DFT results

Formula  System  Method  Remark  Electronic energy of the S = 1/2 state relative to the S = 3/2 state [eV]
gaseous Ru(CO)(N2)⁺  quartet, cation of: carbonyl(dinitrogen)ruthenium  ωB97M-V//ωB97X-D3(BJ)  -  0.20
gaseous FeCpMe(CO)⁺  quartet, cation of: carbonyl(cyclopentadienyl)(methyl)iron  r2SCAN-D4//ωB97X-D3(BJ)  a ground state's spin is unsure  0.04
gaseous Ti(OMe)  name: methoxotitanium  ωB97M-V//ωB97X-D3(BJ)  the doublet is spin-contaminated, so the true gap may differ much; a ground state's spin is unsure  -0.06
gaseous WHF2  name: difluorohydridotungsten  B2GP-PLYP-D3(BJ)//ωB97X-D3(BJ)  a ground state's spin is unsure  0.14